DFT-LDA run on Y2ZnAl (Fm-3m) finished: density of states N(E) averaged over approximately EF ± 0.4 eV = 0.675 states/eV per atom
r2SCAN+rVV10 run on trigonal MnFe₄Co (#156) finished: density of states N(E) averaged over approximately EF ± 0.4 eV = 1.285 states/eV per atom
TM run on orthorhombic Sr₄PSe₂ (#63), P-site Te (Te(P)), on 1 of 6 sublattice sites finished: density of states N(E) averaged over approximately EF ± 0.4 eV = 0.469 states/eV per atom
GGA-PBEsol run on RhCoZnGa (F-43m), Pb substituting for Ga, 1 in 8 finished: density of states N(E) averaged over approximately EF ± 0.4 eV = 0.571 states/eV per atom
GGA-PBEsol run on cubic strontium iron niobate (#225), Fe-site Ge (Ge(Fe)), on 1 of 4 sublattice sites finished: density of states N(E) averaged over approximately EF ± 0.4 eV = 0.242 states/eV per atom, spin polarization ratio near the Fermi energy = -81.87 %, net μ_spin per cell = 2 μ_B, largest local magnetic moment (spin contribution) = 0.618 μ_B
DFT-LDA run on WIrO6 (Fm-3m), Mo substituting for W, 1 in 4 (remark: doubtful) finished: density of states N(E) averaged over approximately EF ± 0.4 eV = 0.506 states/eV per atom
HSE run on TiNb2Ge6 (C222) finished: density of states N(E) averaged over approximately EF ± 0.4 eV = 0.248 states/eV per atom, Voigt–Reuss–Hill shear modulus = 121.6 GPa, VRH Young's modulus = 288.7 GPa, Hill-averaged Poisson ratio = 0.187, polycrystalline P-wave velocity = 6.362 km/s, S-wave velocity of the polycrystalline material = 3.949 km/s
GGA-PBEsol run on Rh8PbGe5Si2 (Pm), far pair finished: density of states N(E) averaged over approximately EF ± 0.4 eV = 0.464 states/eV per atom, defect pairing energy (negative when pairing is favourable) = -0.104 eV